Simulation summary

According to r2SCAN+rVV10, a Ba2ZnS3(101) slab in Pnma, No. 62 (top layer a half layer of Zn, then 2 S) has a filled surface states above valence top of 0.34 eV and a tensile surface stress averaged over directions of 0.7 N/m.
According to r²SCAN, the (10-10) surface of α-quartz GeO2 in P3121 (ending in Ge over O) has a filled surface states above valence top of 1.83 eV and a tensile surface stress averaged over directions of -0.1 N/m.
According to r2SCAN+U, the (310) face of magnesioferrite (MgFe2O4) (top layer a half layer of FeO2, then O) has a filled surface states above valence top of 0.59 eV and a tensile surface stress averaged over directions of 0.2 N/m.
According to r²SCAN, a B6P(10-11) slab in R-3m, No. 166 (top layer P, then B) has a filled surface states above valence top of 0.74 eV, an empty surface states below conduction bottom of 0.47 eV and a tensile surface stress averaged over directions of 3.1 N/m.